Simulation summary

When trigonal NbTaC in P3m1 is calculated with DFT (PBEsol), the density of states within about 0.2 eV of the Fermi level is 0.304 states/eV per atom, the shear modulus (Hill average) is 125.5 GPa, the Young's modulus (Hill average) is 323.6 GPa, the elastic constant C11 is 466.5 GPa, the elastic constant C12 is 160.7 GPa and the elastic constant C13 is 140.6 GPa.
When the (110) surface plane of tetragonal NiCoFe2 in P4/mmm (6.0 Å thick film) is calculated with DFT-LDA, the density of states within about 0.2 eV of the Fermi level is 1.040 states/eV per atom, the spin polarisation near the Fermi level is -66.34 % and the largest spin moment on one atom is 2.701 μB.
When HfZrSi2 in Pmc21 is calculated with DFT (PBE), the density of states within about 0.2 eV of the Fermi level is 0.253 states/eV per atom.
We ran rev-vdW-DF2 on Sn2GeSe6 in C2/m and found that its density of states within about 0.2 eV of the Fermi level is 0.178 states/eV per atom.